Crystal & Theory & Remark & Standard reduction potential vs. SHE [V] \\
\hline
aqueous half-reaction [SnCl2(H2O)4]²⁺ + 2 e⁻ ⇌ [SnCl2(H2O)2] + 2 H2O & r2SCAN-D4/SMD//B3LYP-D4 with no outer waters and a literature proton hydration energy & the same calculation in ωB97M-V/SMD missed its lab check; the method's mean absolute error on like measurements is 0.26 V & 0.80 \\